Simulation summary

scalar-relativistic LDA run on an isolated pair of neutral B and N atoms, lowest electronic state found, relative to the separate atoms (remark: not checked against measurements) finished: interaction potential at an internuclear distance of 0.05 Å = 7370.1 eV, interaction potential at an internuclear distance of 0.07 Å = 4735.2 eV, interaction potential at an internuclear distance of 0.1 Å = 2866.0 eV, interaction potential at an internuclear distance of 0.125 Å = 2039.9 eV, interaction potential at an internuclear distance of 0.15 Å = 1511.3 eV, interaction potential at an internuclear distance of 0.2 Å = 891.7 eV
scalar-relativistic LDA run on an isolated pair of neutral Y and Hf atoms, lowest electronic state found, relative to the separate atoms (remark: not checked against measurements; lacks spin-orbit coupling, which matters here) finished: interaction potential at an internuclear distance of 1.1 Å = 136.0 eV, interaction potential at an internuclear distance of 1.2 Å = 86.86 eV, interaction potential at an internuclear distance of 1.3 Å = 55.53 eV, interaction potential at an internuclear distance of 1.4 Å = 35.19 eV, interaction potential at an internuclear distance of 1.5 Å = 21.77 eV, interaction potential at an internuclear distance of 1.6 Å = 12.91 eV
scalar-relativistic CCSD(T) run on neutral Li atom interacting with a neutral Ba atom in vacuum, lowest state found, referenced to the free atoms (remark: not checked against measurements) finished: interaction potential at an internuclear distance of 0.1 Å = 11100.7 eV, interaction potential at an internuclear distance of 0.125 Å = 7686.1 eV, interaction potential at an internuclear distance of 0.15 Å = 5626.7 eV, interaction potential at an internuclear distance of 0.2 Å = 3323.4 eV, interaction potential at an internuclear distance of 0.25 Å = 2096.8 eV, interaction potential at an internuclear distance of 0.3 Å = 1391.7 eV
scalar-relativistic r2SCAN run on an isolated pair of neutral V and Tl atoms, lowest electronic state found, relative to the separate atoms (remark: not checked against measurements) finished: interaction potential at an internuclear distance of 0.7 Å = 762.7 eV, interaction potential at an internuclear distance of 0.8 Å = 452.7 eV, interaction potential at an internuclear distance of 0.9 Å = 281.2 eV
scalar-relativistic r2SCAN run on neutral Cu atom interacting with a neutral La atom in vacuum, lowest state found, referenced to the free atoms (remark: not checked against measurements; r2SCAN's free La atom has a configuration that isn't the lowest in CCSD(T)) finished: interaction potential at an internuclear distance of 1.6 Å = 7.950 eV, interaction potential at an internuclear distance of 1.8 Å = 1.844 eV, interaction potential at an internuclear distance of 2 Å = -0.648 eV, interaction potential at an internuclear distance of 2.2 Å = -1.674 eV
scalar-relativistic r2SCAN run on an isolated pair of neutral Li and Re atoms, lowest electronic state found, relative to the separate atoms (remark: not checked against measurements; lacks spin-orbit coupling, which matters here) finished: interaction potential at an internuclear distance of 2.2 Å = -0.626 eV
scalar-relativistic CCSD(T) run on an isolated pair of neutral F and Ar atoms, lowest electronic state found, relative to the separate atoms (remark: not checked against measurements) finished: interaction potential at an internuclear distance of 1.4 Å = 6.271 eV, interaction potential at an internuclear distance of 1.5 Å = 4.255 eV, interaction potential at an internuclear distance of 1.6 Å = 2.841 eV, interaction potential at an internuclear distance of 1.8 Å = 1.232 eV, interaction potential at an internuclear distance of 2 Å = 0.524 eV, interaction potential at an internuclear distance of 2.2 Å = 0.213 eV
scalar-relativistic LDA run on an isolated pair of neutral Ca and Rh atoms, lowest electronic state found, relative to the separate atoms (remark: not checked against measurements) finished: interaction potential at an internuclear distance of 0.25 Å = 9374.3 eV, interaction potential at an internuclear distance of 0.3 Å = 6246.4 eV, interaction potential at an internuclear distance of 0.35 Å = 4229.3 eV, interaction potential at an internuclear distance of 0.4 Å = 2941.8 eV, interaction potential at an internuclear distance of 0.45 Å = 2116.2 eV, interaction potential at an internuclear distance of 0.5 Å = 1559.9 eV